Computed values

Task: estimate the r2SCAN ΔSCF on r2SCAN+rVV10 geometries result for a surface Hf atom (bonded to 4 O and 2 F, and to Cl of the adsorbate; 1.1 Å below the adsorbate-free surface's top heavy atom) beside reacted SiCl4 (split into Cl3Si (on Hf and O) and Cl (on Hf)) on monoclinic HfO2(001) after fluorination, with 7.6 F atoms/nm² in bridge sites (adsorbed at a surface density of 0.95 × 10¹⁴ per cm²) (remark: its lab check passed, but had no case like this; one of several forms of this termination; the surface is metastable, as it has a lower form; its calibration, in a metal, may not carry over; other products may be lower; less sure for a transition metal in a compound).
Answer: binding energy Eb of the hafnium 4f7/2 level with respect to the vacuum level of the surface without adsorbates (calibrated to one measured line) 22.66 eV